formula, case, functional, remark, "O 1s binding energy shift in the initial-state approximation, relative to the O mean in the pristine film [eV]", defect-induced initial-state shift in the O 1s binding energy of the same atom [eV]
InGaZnO4 in the amorphous state, "O atom (bonded to 2 Ga and 1 Zn; 3.25 Å from the defect) at an O vacancy (charge 0; the missing O was bonded to 1 Ga and 2 Zn; nearest metals Zn at 1.6 Å, Ga at 1.7 Å, Zn at 1.8 Å, Zn at 2.7 Å and Zn at 3.3 Å)", r2SCAN, not checked against measurements; a learned potential made the glass; with the core hole its sign may differ, -0.10, -0.13